crystal, case, theory, RPA adsorption energy of CO [eV]
rock-salt niobium monocarbide(100) surface, sites: 2, "RPA, on RPBE's structures", -0.55
B2 TiTc(001) surface, sites: 2, "RPA, on RPBE's structures", -2.85